Calculated properties

Compound  System  Method  Remark  ΔH_298 with respect to the isolated reactants [kJ/mol]
product complex of the gas-phase ligand exchange Co(tmeda)Cl2 + Al(CH3)3 → Co(tmeda)(CH3)Cl + Al(CH3)2Cl  quartet; tmeda: tetramethylethylenediamine  r2SCAN-D4//ωB97X-D3(BJ)  not checked against measurements  -87.3